First-principles data

r2SCAN+U run on orthorhombic perovskite CaMnO3 finished: crystal density = 4.61 g/cc
DFT-r2SCAN run on Ba24CrHf5O36 [P-1] finished: crystal density = 6.69 g/cc, decomposition energy (negative if stable) = 65 meV atom⁻¹, cohesive energy per atom = 5.87 eV atom⁻¹
DFT-r2SCAN run on La2Pd6B [R-3m] finished: crystal density = 9.79 g/cc, decomposition energy (negative if stable) = 10 meV atom⁻¹, cohesive energy per atom = 5.06 eV atom⁻¹, DOS at EF = 0.26 per eV per atom
r2SCAN+U run on AlVO3 [R-3] finished: crystal density = 4.48 g/cc, decomposition energy (negative if stable) = 24 meV atom⁻¹
r2SCAN+rVV10 run on HfZr3N2 [Amm2] finished: crystal density = 8.39 g/cc, decomposition energy (negative if stable) = 3 meV atom⁻¹, cohesive energy per atom = 7.13 eV atom⁻¹, DOS at EF = 0.41 per eV per atom
DFT-r2SCAN run on hexagonal Pd2Si finished: crystal density = 9.45 g/cc, decomposition energy (negative if stable) = -102 meV atom⁻¹, cohesive energy per atom = 4.97 eV atom⁻¹, DOS at EF = 0.19 per eV per atom; vs lab value: density 9.59 g/cm³
r2SCANh run on Zn8Ga16Ge7N32Te [I-42m], spin-restricted finished: crystal density = 6.16 g/cc
DFT-r2SCAN run on rhombohedral KNbO3 [R3m] finished: crystal density = 4.60 g/cc, decomposition energy (negative if stable) = -65 meV atom⁻¹, cohesive energy per atom = 5.92 eV atom⁻¹; vs lab value: KNbO3 (Amm2): density 4.59 g/cm³ (298 K)
r2SCAN+rVV10 run on PbBi8Ge7Se20 [P3m1] finished: crystal density = 6.92 g/cc, decomposition energy (negative if stable) = 41 meV atom⁻¹, cohesive energy per atom = 3.28 eV atom⁻¹
DFT-r2SCAN run on Pd4Cu3Si [I4/mmm] finished: crystal density = 10.17 g/cc, decomposition energy (negative if stable) = 31 meV atom⁻¹, cohesive energy per atom = 4.41 eV atom⁻¹, DOS at EF = 0.29 per eV per atom
DFT-r2SCAN run on Mn2CoAl [F-43m] finished: crystal density = 6.54 g/cc, decomposition energy (negative if stable) = 29 meV atom⁻¹, cohesive energy per atom = 3.98 eV atom⁻¹, DOS at EF = 0.23 per eV per atom
DFT-r2SCAN run on Ba2PbO3 [P-1] finished: crystal density = 6.53 g/cc, decomposition energy (negative if stable) = 43 meV atom⁻¹, cohesive energy per atom = 4.83 eV atom⁻¹
r2SCAN+D4 run on ZrTiTe4 [P2/m] finished: crystal density = 6.08 g/cc, decomposition energy (negative if stable) = 15 meV atom⁻¹, DOS at EF = 0.32 per eV per atom
r2SCAN+rVV10 run on ZrTiAl [P6_3/mmc] finished: crystal density = 4.99 g/cc, decomposition energy (negative if stable) = 36 meV atom⁻¹, cohesive energy per atom = 5.24 eV atom⁻¹, DOS at EF = 0.92 per eV per atom
DFT-r2SCAN run on Ca4IrO6 [R-3c] finished: crystal density = 5.32 g/cc, decomposition energy (negative if stable) = 30 meV atom⁻¹, cohesive energy per atom = 5.55 eV atom⁻¹, DOS at EF = 0.07 per eV per atom
DFT-r2SCAN run on Ni6SnSi [P4/mmm] finished: crystal density = 9.03 g/cc, decomposition energy (negative if stable) = 15 meV atom⁻¹, cohesive energy per atom = 4.75 eV atom⁻¹, DOS at EF = 0.48 per eV per atom
r2SCANh run on Sn7VO16 [C2] finished: crystal density = 6.86 g/cc, decomposition energy (negative if stable) = 33 meV atom⁻¹
r2SCAN+rVV10 run on Tl3NbS4 [I-43m] finished: crystal density = 6.22 g/cc, cohesive energy per atom = 4.04 eV atom⁻¹
r2SCAN+rVV10 run on RhPd5 [P-3m1] finished: crystal density = 12.02 g/cc, decomposition energy (negative if stable) = 25 meV atom⁻¹, cohesive energy per atom = 4.65 eV atom⁻¹, DOS at EF = 1.22 per eV per atom
DFT-r2SCAN run on IrSn2 [Fm-3m] finished: crystal density = 11.04 g/cc, decomposition energy (negative if stable) = -45 meV atom⁻¹, cohesive energy per atom = 4.81 eV atom⁻¹, DOS at EF = 0.41 per eV per atom
r2SCAN+rVV10 run on SrCd2P2 [P-3m1] finished: crystal density = 5.26 g/cc, decomposition energy (negative if stable) = -93 meV atom⁻¹, cohesive energy per atom = 3.09 eV atom⁻¹
r2SCAN+rVV10 run on Mg5O4(OH)2 [P-3m1] finished: crystal density = 3.21 g/cc, decomposition energy (negative if stable) = 17 meV atom⁻¹, cohesive energy per atom = 4.95 eV atom⁻¹
DFT-r2SCAN run on Sr2Ni5Cu12 [R-3m] finished: crystal density = 7.90 g/cc, decomposition energy (negative if stable) = 28 meV atom⁻¹, cohesive energy per atom = 3.89 eV atom⁻¹, DOS at EF = 0.44 per eV per atom
r2SCAN+rVV10 run on Tl2SrO2 [R-3m] finished: crystal density = 8.56 g/cc, decomposition energy (negative if stable) = -32 meV atom⁻¹, cohesive energy per atom = 4.13 eV atom⁻¹